DFT results

amorphous In-Ga-Zn-O (In:Ga:Zn = 2:1:3), O atom (bonded to 3 In and 1 Zn at 2.09 to 2.26 Å), defect-free, quenched sample 2 / LAK on r2SCAN geometries (remark: such values missed their lab check; a learned potential made the glass) / quadrupole coupling C_Q of ¹⁷O 3.32 MHz
transition state for N diffusion into Mo(110), 1.8 N atoms/nm², between its most stable site up to 2.15 Å deep and that 2.15 to 4.3 Å deep / rev-vdW-DF2 / vibrational frequency of N in the fixed host (lower of two modes across the path) 594 cm⁻¹ / vibrational frequency of N in the fixed host (higher of two modes across the path) 695 cm⁻¹
amorphous form of InGaZnO4, Zn atom (neighbours O at 1.99, 2.04, 2.04, 2.10 and 2.25 Å; nearest metal Zn at 2.83 Å; 3.84 Å from the defect) at an O vacancy (charge +1; the missing O was bonded to 1 In, 1 Ga and 2 Zn; nearest metals Zn at 1.6 Å, Ga at 1.9 Å, Zn at 2.3 Å, In at 3.0 Å and Ga at 3.2 Å) / HSE06 on r2SCAN geometries (remark: a learned potential made the glass; the structure isn't a minimum in HSE06; this form is never the stable one in HSE06) / net s spin on the atom (in its PAW sphere) 0.003 electrons / net p spin on the atom (in its PAW sphere) 0.001 electrons / net d spin on the atom (in its PAW sphere) 0.000 electrons
amorphous SiO2 with 4.1 OH per nm², Hf(NO3)4 adsorbed on a full inhibitor layer of (dimethylamino)trimethylsilane (bound by SiMe3(NMe2) + H* → SiC3H9* + C2H7N; 2.8 per nm²), 1.45 nm² cell / optB88-vdW//r2SCAN+rVV10 (remark: not checked against measurements; one patch of a glass that a learned potential made; the slab has a lower form) / molecular adsorption energy (negative if bound) -0.93 eV
amorphous Al2O3 with 7.2 OH per nm², reaction O-H* + MoO2Cl2 → O-MoO2Cl* + HCl at a full inhibitor layer of trichloro(propyl)silane (bound by Si(nPr)Cl3 + H* → SiC3H7Cl2* + HCl; 2.7 per nm²), less one molecule per cell,, 1.11 nm² cell, gas at 10 Pa / transition-state theory on ωB97M-V//r2SCAN+rVV10 (remark: not checked against measurements; a higher saddle may lie on the way; one patch of a glass that a learned potential made; the slab has a lower form; with estimated vibrations) / log10 of the net rate per site in s⁻¹, ignoring competing reactions (250 °C) 1.7 / log10 of the net rate per site in s⁻¹, ignoring competing reactions (400 °C) 1.0 / log10 of the net rate per site in s⁻¹, ignoring competing reactions (550 °C) 0.7
(110) surface of tungsten carrying 0.9 Cl per nm² on the terrace, etch step *WOCl + *Cl → WOCl2(g) (the W is an adatom, and takes Cl from the terrace), 1.13 nm² cell / RPBE//r2SCAN+rVV10 (remark: not checked against measurements; a higher saddle may lie on the way; a lower path may exist) / activation barrier 1.16 eV / reverse barrier (from the adsorbed products) 0.44 eV
tungsten silicide [No. 139], slip along [100] on the (013) plane, between atomic planes 2.00 Å apart / RPBE on r2SCAN geometries (remark: not checked against measurements) / unstable stacking fault energy (relaxed only along the normal) 2877 mJ/m²
aluminium nitride [No. 186], ordered alloy with B substituting for 1 of 8 Al atoms, wurtzite structure, neutral Al7BN8 cell of symmetry P3m1, in shear on (10-10) along [-12-10], other stresses relaxed / r2SCAN / true shear stress (at 12.6% shear strain) 15.1 GPa
reaction Ta((CH3)3CN)(N(CH3)2)2* → Ta(N(CH3)2)2* + (CH3)3CN* on Si-terminated TaSi2(10-12) / optB88-vdW//rev-vdW-DF2 (remark: the same calculation in rev-vdW-DF2 missed its lab check) / activation barrier from the adsorbed reactant 1.38 eV
Ru2LaP2 [No. 139], r2SCAN structure / r2SCAN+SOC / product ρλ of resistivity and mean free path (constant mean free path, along a) 18.3 ×10⁻¹⁶ Ω m² / product ρλ of resistivity and mean free path (constant mean free path, along c) 9.20 ×10⁻¹⁶ Ω m² / product ρλ of resistivity and mean free path (constant mean free path, from the conductivity's mean over directions) 13.8 ×10⁻¹⁶ Ω m²
gas-phase bond fission of CrOCl yielding CrCl + O / B2GP-PLYP-D3(BJ)//ωB97X-D3(BJ) (remark: not checked against measurements; spin-contaminated) / bond dissociation energy at 0 K 4.55 eV
Σ5 (210)[001] symmetric tilt grain boundary in rock-salt TiC / r2SCAN / radius of the largest interstitial hole, to the nearest nucleus 1.87 Å
a-GaZnO (Ga:Zn = 1:2), H atom (neighbours Zn at 1.65 Å (which has 3 O), Zn at 1.66 Å (4 O), Ga at 2.18 Å (3 O); nearest O at 2.54 and 2.58 Å) at an O vacancy holding one H (charge -1; as H on metal; the missing O was bonded to 2 Ga and 1 Zn; nearest metals Ga at 1.6 Å, Ga at 1.7 Å, Zn at 2.1 Å, Zn at 2.6 Å and Zn at 3.5 Å) / HSE06 on r2SCAN geometries (remark: such values missed their lab check, which had only other elements; a learned potential made the glass; metals trap two of the electrons, and in HSE06 such forms are almost never as stable as charge +1) / quadrupole coupling C_Q of ²H -0.053 MHz / field-gradient asymmetry η 0.75
an isolated pair of neutral Cd and W atoms, lowest electronic state found, head-on collision, by centre-of-mass energy / scalar-relativistic Hartree-Fock (remark: not checked against measurements) / distance of closest approach (at 300 eV) 0.974 Å / distance of closest approach (at 1000 eV) 0.735 Å / distance of closest approach (at 3000 eV) 0.540 Å
amorphous In-Ga-Zn-O (In:Ga:Zn = 2:1:2), In atom (bonded to 6 O at 2.08 to 2.40 Å), defect-free, quenched sample 1 / r2SCAN (remark: such values missed their lab check, which had only other elements; a learned potential made the glass) / quadrupole coupling C_Q of ¹¹⁵In 238 MHz / field-gradient asymmetry η 0.21
CFO/Rh(111) adsorption system / RPBE//rev-vdW-DF2 (remark: the same calculation in rev-vdW-DF2 missed its lab check) / formation energy (against H2O(g), CH4(g), HF(g) and H2(g)) 2.30 eV
the reaction Ni(Cp)* → Ni* + (Cp)* on Si-terminated NiSi2(111) / RPBE//rev-vdW-DF2 (remark: this method puts whole depositions too far uphill) / reaction energy (each species adsorbed separately) 0.17 eV
an isolated pair of neutral B and Ti atoms, lowest electronic state found, head-on collision, by centre-of-mass energy / scalar-relativistic CCSD(T) (remark: not checked against measurements; less sure, as one determinant describes the pair poorly) / distance of closest approach (at 30 eV) 0.918 Å
titanium-doped HfO2 in the polar Pca2_1 phase, Ti on 12.5% of cation sites, (001) film at -2% biaxial strain, one quasi-random Hf28Ti4O64 cell / r2SCAN+rVV10 / mean Bader charge of Ti 2.36 e / mean Bader charge of Hf 2.72 e / mean Bader charge of O -1.34 e
I-elimination step SiI3N(C(CH3)(NCH3))(CH3)(ad) → SiI2N(C(CH3)(NCH3))(CH3)(ad) + I(ad) on the Ru/Si termination of CsCl-structure RuSi(110) / harmonic transition-state theory on RPBE//rev-vdW-DF2 (remark: a lower, chelated state may have been missed; the reactant is unbound in this method, so this means little) / log10 of the forward rate constant in s⁻¹ (200 °C) 11.4 / log10 of the forward rate constant in s⁻¹ (300 °C) 11.6 / log10 of the forward rate constant in s⁻¹ (400 °C) 11.7
CCHCH(O)CHCCC* → CCHCH(O)CHCC* + C* on Ru(10-11) / rev-vdW-DF2 / C-C distance in the transition state (breaking bond) 1.91 Å / magnitude of the transition state's imaginary frequency (rigid slab) 429 cm-1 / net Bader charge on the adsorbate in the transition state -2.23 e / zero-point correction to the forward barrier -0.05 eV
GeCl3(NSi2H6) → GeCl3 + NSi2H6 (gas phase) / r2SCAN-D4//ωB97X-D3(BJ) (remark: not checked against measurements) / bond dissociation energy at 0 K 3.49 eV
dimolybdenum nitride [No. 141], unsupported (100) film with a thickness of 0.64 nm, made, 3 atomic layers / PBEsol on rescaled r2SCAN geometries (remark: this method missed its lab check on elements' work functions) / work function 4.07 eV
wurtzite Al0.67Sc0.33N with Gd on 4.17% of the cation sites, stress-free, one quasi-random Al30Sc16Gd2N48 cell / PBEsol / longitudinal sound speed along c at open circuit 7.96 km/s
unsupported (110) nanosheet of 10 cation layers taken from cubic rock-salt MgO (Fm-3m), 2×2 cell, with 2 NH3 taken up on each face per 50 Å² cell / one-shot HSE06 on r2SCAN+rVV10 orbitals and geometries (remark: not checked against measurements) / surface energy (mean of both faces, relative to the crystal and free NH3 at 0 K) 1.26 J/m2 / energy relative to the bulk rock salt (Fm-3m) phase and free NH3 at 0 K 195.2 meV per cation / energy change from the bare film (per NH3 taken up, negative if favorable) -1.778 eV
the first intermediate in the aqueous cleavage of the Si-O bond of Si(OH)3-OSiH3 (a cluster model of SiO2) by water (helped by H2PO4⁻), 3 further explicit waters, etchant at 1 mol/L, associative path; at this point: adduct / ωB97M-V/SMD//B3LYP-D4 / Si-O Wiberg bond order (bond to the leaving group) 0.59 / intrinsic atomic orbital charge on the central Si 1.87 e / intrinsic atomic orbital charge on the leaving O -1.04 e
cubic indium sesquioxide, (N_{O} + Si_{In}) complex, charge 0, on the In site with 6 O at 2.13 to 2.23 Å, atom: Si with 3 O at 1.71 to 1.72 Å and 1 N at 1.72 Å, part of the defect / r2SCAN / Bader charge of Si (ground state) 3.12 e
amorphous HfO2 network, one N2 molecule, at one cell's lowest site, centred 1.96 Å from the nearest atom of the undisturbed glass, closest contact N to O 2.23 Å, at rest / r2SCAN+rVV10 (remark: a learned potential made the glass; for the intact gas, which may also react with the glass) / Bader charge of the molecule -0.16 e / bond length in the molecule 1.110 Å / largest displacement of an atom of the glass 0.41 Å / strain energy of the glass 0.69 eV
gaseous PtBr4, name: platinum tetrabromide / ωB97X-D3(BJ) (remark: a ground state's spin is unsure) / zero-point energy 0.093 eV / highest harmonic wavenumber 295 cm-1
Cu 5-atom cluster supported on TiN(111) with a complete O layer occupying the next layer of N sites, lowest flat-lying form / r2SCAN+rVV10 (remark: an idealized termination; the flat form isn't level) / shortest Cu-Cu distance within the cluster 2.29 Å / shortest distance to a surface O atom 1.91 Å / net Bader charge on the cluster 1.32 e / net Hirshfeld spin moment on the cluster 0.3 μB / adhesion energy against the free cluster frozen in this shape (positive if bound) 3.88 eV
gas-phase dissociative ionization e⁻ + 1,4-C6H4F2 → C6H4F (SMILES Fc1cc[c]cc1) + F⁺ + 2 e⁻, parent molecule: 1,4-difluorobenzene / CCSD(T)//ωB97X-D3(BJ) / thermochemical threshold energy at 0 K 22.72 eV
amorphous In-Ga-Zn oxide (In:Ga:Zn = 1:3:6), O atom (neighbours Ga at 1.86 Å (which has 4 O), Ga at 1.86 Å (4 O), Zn at 2.06 Å (4 O); 2.3 Å from the defect) at an O vacancy (charge +2; the missing O was bonded to 1 In, 1 Ga and 1 Zn; nearest metals Ga at 2.3 Å, Zn at 2.4 Å, In at 2.5 Å, Ga at 2.7 Å and Zn at 3.2 Å) / HSE06 ΔSCF on r2SCAN geometries (remark: not checked against measurements; a learned potential made the glass; without the cell's charged background, about 0.2 eV higher per unit of positive charge) / core-level O 1s binding-energy shift (relative to its element's mean in the defect-free film) 0.17 eV